Calculated properties

## Ti3Ir2In3 in P-62m
r2SCAN results
density: 10.25 g/cc
energy relative to the most stable decomposition products: -27 meV atom⁻¹
cohesive energy (E_coh): 5.05 eV/atom
electronic density of states at the Fermi level N(EF): 0.28 per eV per atom

## rhombohedral Fe2Co4GaSi in No. 166
r2SCAN results
density: 8.28 g/cc
energy relative to the most stable decomposition products: -8 meV atom⁻¹
cohesive energy (E_coh): 4.82 eV/atom
electronic density of states at the Fermi level N(EF): 0.16 per eV per atom

## Bi2TiO5 in Cmc21
r2SCAN results
density: 7.30 g/cc
energy relative to the most stable decomposition products: 13 meV atom⁻¹
cohesive energy (E_coh): 4.98 eV/atom

## tetragonal MgNiIn4 in No. 140
r²SCAN+rVV10 results
density: 7.20 g/cc
energy relative to the most stable decomposition products: 37 meV atom⁻¹
cohesive energy (E_coh): 3.00 eV/atom
electronic density of states at the Fermi level N(EF): 0.39 per eV per atom